Computed values

TaMoN2 in Pmm2, Pmm2 order with 50% unlike pairs by HISS (remark: doubtful: it includes the strain energy of another functional's geometry) → relative energy vs. the Pmm2 ordering with 17% heteroatomic pairs -26.39 meV per atom